Calculated properties

Ru2SiGe3 in P3m1, #156 by r2SCAN → V/N 17.0 Å^3/atom
Ca2GaSbO6 in I4/m, #87 by mBEEF → average electron effective mass 0.34 m0
SrMg2O3 in Immm, #71 by MACE-MPA-0+D3(BJ) (machine-learned potential) → formation energy -2.92 eV per atom
TiTaC in P2_1/m, #11 by r2SCAN+SOC → mean density of states in a window of roughly ±0.2 eV centred on E_F 0.707 states/eV per atom
copper aluminum diselenide in P4_2/m, #84, +1.5% biaxial strain parallel to (001) by HSE06 → length of lattice vector a 6.194 Å, lattice constant c 6.173 Å, crystal density 3.484 g/cm³, average nearest-neighbor distance 2.324 Å, shortest bond length from Se to its first coordination sphere 2.293 Å, maximum first-shell bond length around selenium 2.415 Å [observed: unstrained CuAlSe2 (chalcopyrite, I-42d): density 4.7 g/cm³]
PbAlBHfSe6 in R3, #146 by LAK → average electron effective mass 0.41 m0
ZrCu2Hg in Fm-3m, #225, lattice fixed to that of ZrCu2Zn by r2SCAN → lowest optical phonon frequency at Γ (imaginary shown as negative) 157.4 1/cm
TiCuAl2 in P4/mmm, #123 by PBEsol → bulk modulus B 125 GPa
BiSc2AlN4 in Pmmm by HSE06 → bulk modulus B 194 GPa
RuCu2Al in F-43m, #216 by LDA → lowest optical phonon frequency at Γ (imaginary shown as negative) 184.2 1/cm
MgLaCuAu in R3m, #160 by PBEsol → orientation-averaged ρλ product 11.48 10⁻¹⁶ Ω m², resistivity–mean free path product in the basal plane 9.401 10⁻¹⁶ Ω m², c-axis resistivity scaling figure of merit (ρ_0λ) 20.56 10⁻¹⁶ Ω m², Poisson's ratio from the Hill-averaged bulk and shear moduli 0.325, longitudinal sound velocity v_l (polycrystalline) 3.594 km/s, transverse acoustic velocity v_T in polycrystalline form 1.831 km/s
MoZnSb in I4mm, #107 by HSE06 → mean density of states in a window of roughly ±0.2 eV centred on E_F 0.598 states/eV per atom, average Fermi velocity 3.199 10⁵ m/s